When molybdenum-site silicon in 2H-molybdenum ditelluride (chemical potentials referenced to the elemental phases) is calculated with HSE (remark: a hybrid suits this metal reservoir poorly; not checked against measurements), the formation energy with Fermi level in mid gap is 2.81 eV, the most stable charge with Fermi level in mid gap is 0.00 e, the formation energy with Fermi level at valence band top (charge +1) is 2.52 eV, the formation energy with Fermi level at valence band top (charge 0) is 2.81 eV, the formation energy with Fermi level at valence band top (charge -1) is 3.43 eV and the formation energy with Fermi level at valence band top (charge -2) is 4.56 eV.